* Ir2BC3 in Fmm2: HSE06 incompressibility 347 GPa
* AlCuMg₂S₄ in I4̄2m: LDA (remark: doubtful: it includes the strain energy of another functional's geometry) ΔEf -1.20 eV atom⁻¹
* SnCdSTe in Pm: PBEsol energy difference ΔE with respect to the P21/m ordered configuration 9.752 meV/atom
* Pd₄CrW in P4/mmm: PET-OMat-S (machine-learned potential) (remark: not the ground state) second-order elastic constant C44 96.71 GPa, ν_VRH 0.289, longitudinal sound speed in the polycrystalline material 4.586 km/s, transverse acoustic velocity vT in polycrystalline form 2.498 km/s, θD from the mean sound velocity 337.9 K
* GaAlO₃ in C2/c, +1.6% isotropic strain within the (001) plane: SOGGA CBM effective mass 0.31 m0
* ordered Pb₂CdTe₀.₅S₀.₅Se₂ in C2: PBEsol volume 26.8 Å3/atom
* L12 Al₃Ti in Pm3̄m, +1.5% isotropic strain within the (001) plane: r2SCAN volume 15.8 Å3/atom
* CaMnAlIn2 in P4/mmm, on the lattice of BaMnAlIn2: HSE06 (remark: doubtful) DOS within ~0.2 eV of EF 0.327 states/eV per atom, maximum local spin moment 2.798 Bohr magnetons